Computed values

Q: What does PBEsol ΔSCF on r2SCAN+rVV10 geometries give for an O atom (in a molecule with no bond to the surface; bonded to C; accepting 2 H bonds from O) of intact adsorbed acetone on α-cristobalite SiO<sub>2</sub> (101) with silanol number α<sub>OH</sub> = 4.9 nm⁻² (single silanols) (adsorbed at an areal density of 0.61/nm²) (remark: not checked against measurements)?
A: The core-level O 1s binding-energy shift (relative to O bonded to C in gaseous acetone) is 0.58 eV.

Q: What does HSE06 ΔSCF on r2SCAN+rVV10 geometries give for a surface O atom (bonded to 4 Hf; 2.8 Å below the surface's top heavy atom; one of 8 alike) of hydroxylated (001) surface of monoclinic HfO<sub>2</sub> with 7.6 bridging OH groups per nm² (remark: its lab check passed, but had no case like this)?
A: The O 1s binding energy (referenced to the vacuum level, calibrated to one measured line) is 535.72 eV and the O 1s binding energy shift relative to the substrate peak is 0.41 eV.

Q: What does DFT-r2SCAN give for an O atom (bonded to 1 In and 3 Zn; 3.66 Å from the defect) at an O vacancy (charge +2; the missing O was bonded to 2 Ga and 2 Zn; nearest metals Ga at 2.1 Å, Zn at 2.2 Å, Zn at 2.3 Å, Ga at 2.3 Å and In at 3.4 Å) in amorphous InGaZnO4 (cooled at 3 K/ps) (remark: such values missed their lab check; a learned potential made the glass)?
A: The C_Q(¹⁷O) is 1.37 MHz and the quadrupolar asymmetry parameter η<sub>Q</sub> is 0.64.

Task: estimate the r2SCAN ΔSCF result for a pair made of Se at a substitutional site and B at a substitutional site in Si (charge +1, atom: B with 3 Si at 2.08 Å and 1 Se at 2.46 Å, part of the defect) (remark: such values missed their lab check, which had only other elements; one k-point can split like atoms by about 0.3 eV).
Answer: initial-state component of the B 1s XPS chemical shift, referenced to boron substituting for silicon in the -1 charge state 1.74 eV